First-principles data

Within DFT (LDA), cubic HgAgF3 [#221] is found to have a volume of 16.2 A^3/atom.
Within DFT-PBEsol, cubic CdLi2Si [#225] is found to have a volume of 15.3 A^3/atom.
tetragonal Zn4Co3Fe [#123] (ε_biax = -3% in the (001) plane) was studied in SevenNet-0 (machine-learned potential), where its volume equals 12.0 A^3/atom.
Within GFN1-xTB (tight binding), Bi3SbTe6 [R-3m] (at 4 GPa) is found to have a volume of 28.2 A^3/atom.
Within MS-B86bl, CrRh5 [P4/mmm] is found to have a volume of 13.3 A^3/atom.
tetragonal Bi3FeRh4La2 [#115] was studied in DFT-PBEsol (remark: not the ground state), where its volume equals 21.4 A^3/atom.
chalcopyrite MgGeAs2 (at a pressure of 1 GPa) was studied in WC, where its volume equals 24.8 A^3/atom.
Within GFN1-xTB (tight binding), tetragonal Ru8Co [#139] is found to have a volume of 13.6 A^3/atom.